Computed values

When a (11$\bar{2}$0)-oriented Ca$_{2}$LaBiO$_{6}$ surface in R$\bar{3}$ (film 6.0 angstroms in thickness) is calculated with r2SCAN, the surface energy γ is 1.0 J m⁻².

When a (001)-oriented Ti$_{6}$C$_{2}$O surface in P4$_{2}$/mnm (film 4.6 angstroms in thickness) is calculated with rMS-RPBEl (remark: doubtful: it includes the strain energy of another functional's geometry), the surface energy γ is 3.1 J m⁻².

When a (010)-oriented WAlO$_{4}$ surface in Cmmm (film 13.3 angstroms in thickness) is calculated with PBEsol, the surface energy γ is 0.9 J m⁻².

We ran HSE06 on the (11-20) surface of NiTe in R3m (5.2 Å film) (remark: doubtful: it includes the strain energy of another functional's geometry) and found that its surface energy γ is 0.4 J m⁻².

We ran LDA on a (100)-oriented Zr$_{2}$TiSi$_{2}$ surface in P4/mbm (film 6.8 angstroms in thickness) (remark: doubtful: it includes the strain energy of another functional's geometry) and found that its surface energy γ is 2.7 J m⁻².

When a (010)-oriented Co$_{4}$Ni surface in Immm (film 7.0 angstroms in thickness) is calculated with HSE06 (remark: doubtful: it includes the strain energy of another functional's geometry), the surface energy γ is 1.8 J m⁻².

When a (100)-oriented La$_{2}$RuZn$_{4}$ surface in P4/nmm (film 3.5 angstroms in thickness) is calculated with r2SCAN, the surface energy γ is 1.2 J m⁻².

We ran WC on a (010)-oriented FePdSb$_{4}$ surface in P2$_{1}$/c (film 12.7 angstroms in thickness) (remark: doubtful: it includes the strain energy of another functional's geometry) and found that its surface energy γ is 0.7 J m⁻².

We ran r2SCAN on a (110)-oriented PbSnSTe surface in P2$_{1}$/m (film 11.0 angstroms in thickness) and found that its surface energy γ is 0.2 J m⁻².

When a (11$\bar{2}$0)-oriented B4 magnesium sulfide surface (film 10.1 angstroms in thickness) is calculated with r2SCAN, the surface energy γ is 0.7 J m⁻².

When a (110)-oriented VRuGa surface in I4mm (film 10.6 angstroms in thickness) is calculated with vdW-DF2 (remark: doubtful: it includes the strain energy of another functional's geometry), the surface energy γ is 1.0 J m⁻².

We ran r2SCAN on a (010)-oriented Hf$_{3}$Ti$_{2}$C$_{2}$N$_{3}$ surface in Imm2 (film 8.9 angstroms in thickness) and found that its surface energy γ is 1.6 J m⁻².

When a (110)-oriented CrMn$_{2}$Si surface in Fm$\bar{3}$m (film 7.8 angstroms in thickness) is calculated with r2SCAN (remark: doubtful: it includes the strain energy of another functional's geometry), the surface energy γ is 1.9 J m⁻².

We ran r2SCAN on a (010)-oriented Bi$_{2}$AsS$_{2}$ surface in C2/m (film 4.0 angstroms in thickness) and found that its surface energy γ is 0.4 J m⁻².

We ran r2SCAN on a (010)-oriented SrScAgSeTe$_{2}$ surface in Cmcm (film 14.1 angstroms in thickness) and found that its surface energy γ is 0.6 J m⁻².

We ran r2SCAN on a (010)-oriented YScIn$_{2}$N$_{4}$ surface in P2$_{1}$/m (film 8.3 angstroms in thickness) and found that its surface energy γ is 2.2 J m⁻².

We ran rSCAN on the (001) surface of CsAlSe2 in C2/c (11.1 Å film) (remark: doubtful: it includes the strain energy of another functional's geometry) and found that its surface energy γ is 0.4 J m⁻².

We ran HSE06 on the (010) surface of Y6CoBr10 in P-1 (8.0 Å film) and found that its surface energy γ is 0.1 J m⁻².

We ran LDA on a (101)-oriented Sc$_{5}$Co$_{4}$Pd surface in P4/mmm (film 9.1 angstroms in thickness) (remark: doubtful: it includes the strain energy of another functional's geometry) and found that its surface energy γ is 2.5 J m⁻².

When a (100)-oriented CaCo$_{2}$Sn$_{2}$ surface in I4/mmm (film 8.3 angstroms in thickness) is calculated with vdW-DF-cx+SOC (remark: doubtful: it includes the strain energy of another functional's geometry), the surface energy γ is 1.2 J m⁻².

We ran LDA on the (100) surface of BaS3 in Aea2 (3.4 Å film) (remark: doubtful: it includes the strain energy of another functional's geometry) and found that its surface energy γ is 0.4 J m⁻².

When a (010)-oriented InAlN$_{2}$ surface in Pna2$_{1}$ (film 13.3 angstroms in thickness) is calculated with AM05 (remark: doubtful: it includes the strain energy of another functional's geometry), the surface energy γ is 1.9 J m⁻².

We ran r2SCAN+SOC on a (101)-oriented Ag$_{2}$In$_{2}$Sn surface in P4/mbm (film 6.1 angstroms in thickness) (remark: doubtful: it includes the strain energy of another functional's geometry) and found that its surface energy γ is 0.4 J m⁻².

We ran HSE06 on the (11-20) surface of CsAcTe2 in R-3m (7.2 Å film) and found that its surface energy γ is 0.5 J m⁻².